Simulation summary

LAK on r2SCAN geometries predicts that an O atom (bonded to 2 Ga and 2 Zn; 3.07 Å from the defect) at an O vacancy holding two H (charge 0; as two H on metals; the missing O was bonded to 3 Zn; nearest metals Zn at 1.6 Å, Zn at 2.1 Å, Zn at 2.3 Å, Zn at 3.1 Å and In at 3.7 Å) in a-InGaZnO4 (cooling rate 270 K/ps) (remark: such values missed their lab check; a learned potential made the glass) has a quadrupole coupling C_Q of ¹⁷O of 3.40 MHz.